Computed values

With DFT-r2SCAN, we obtain for RbGdTe2 in R-3m, No. 166 a lowest ω_opt(Γ) (< 0 if imaginary) of 64.03 cm⁻¹.